| compound | case | functional | mean static permittivity (at fixed strain) | lowest principal static permittivity (at fixed strain) | middle principal static permittivity (at fixed strain) | highest principal static permittivity (at fixed strain) |
|---|---|---|---|---|---|---|
| HfO2:Ti (18.8 cat%) in the monoclinic P21/c phase | cell and ions relaxed to zero stress, single Hf26Ti6O64 SQS cell | HSE06 | 20.6 | 15.9 | 20.7 | 25.3 |